Computed values

Within r2SCAN with semicore states, an In atom (bonded to 5 O at 2.05 to 2.33 Å) in amorphous InGaZnO4 (cooled at 3 K/ps) (defect-free, quenched sample 2) (remark: such values missed their lab check, which had only other elements; a learned potential made the glass) is found to have an indium-115 quadrupolar coupling C_Q of -192 MHz.
An In atom (bonded to 6 O at 2.09 to 2.52 Å) in In2O3 with an amorphous structure (defect-free, quenched sample 2) was studied in r2SCAN meta-GGA (remark: such values missed their lab check, which had only other elements; a learned potential made the glass), where its indium-115 quadrupolar coupling C_Q equals 323 MHz and its EFG asymmetry parameter η equals 0.24.